Simulation summary

compound  case  theory  remark  result
non-crystalline InGaZnO₄  O atom (bonded to 1 In, 1 Ga and 1 Zn; 3.84 Å from the defect) at interstitial H (charge -1; as H on metal; nearest metals In at 1.8 Å, Zn at 2.0 Å, In at 2.2 Å, In at 2.7 Å and Zn at 2.8 Å)  r2SCAN  such values missed their lab check; a learned potential made the glass; usually not the lowest form at this charge  ¹⁷O quadrupole coupling C_Q (eQV_zz/h) 4.93 MHz; η (EFG) 0.50
methylated amorphous SiO2 (a model of SiOCH), with 2.8 Si-CH3 and 1.4 OH per nm²  reaction C8H18O3P* + H2 → OctPO3H2 + H* at a full inhibitor layer of octylphosphonic acid (bound by OctPO3H2 + OH* → PC8H18O3* + H2O; 0.7 per nm²), 1.45 nm² cell  rev-vdW-DF2//r2SCAN+rVV10  r2SCAN+rVV10 missed its lab check on layers' densities and losses; one patch of a glass that a learned potential made; the slab may have a lower form  energy of the adsorbed products relative to the separated reactants 0.89 eV; net reaction energy with reactants and products at infinite separation 1.59 eV; energy of desorption of the volatile product 0.69 eV